Calculations on Li2BiSbS2Cl4 (Amm2, #38) with DD-r²SCANH yield a strong-absorption onset (α = 10 μm⁻¹) of 4.240 eV, a spectral reflectance at 589 nm of 16.91 %, a refractive index n (λ = 589 nm) of 2.397, a k (589 nm) of 0.000, a refractive index n (λ = 193 nm) of 2.258 and a k (193 nm) of 2.198.
With rev-vdW-DF2, we obtain for ScBiSb2S3Te3 (Pm, #6) (remark: doubtful) a strong-absorption onset (α = 10 μm⁻¹) of 1.324 eV.